Simulation summary

Compound & Case & Method & Remark & Result \\
\hline
monoclinic (P21/c) ZrO2 with Gd on 6.25% of the cation sites and compensating vacancies on 1.56% of the O sites & clamped to the polar phase's (001) plane at -3% biaxial strain, in its own lowest orientation, one quasi-random Zr30Gd2O63 cell & r2SCAN+rVV10 & the monoclinic phase is strongly distorted & mean Bader charge on Gd atoms 2.19 e; mean Bader charge on Zr atoms 2.67 e; mean Bader charge on O atoms -1.34 e \\
polar orthorhombic (Pca21) Hf0.5Zr0.5O2 with Gd on 6.25% of the cation sites and compensating vacancies on 1.56% of the O sites & (001) film at -1% biaxial strain, one quasi-random Hf15Zr15Gd2O63 cell & r2SCAN+rVV10 & - & mean Bader charge on Gd atoms 2.19 e; mean Bader charge on Hf atoms 2.73 e; mean Bader charge on Zr atoms 2.68 e; mean Bader charge on O atoms -1.36 e \\